Simulation summary

ZnTeO4 (P21/c, No. 14), (11-1) surface by band alignment in G0W0 (on r2SCAN's bands) → IP (G0W0, most stable surface) 9.04 eV, depth of the G0W0 quasiparticle conduction band edge below the vacuum level 6.19 eV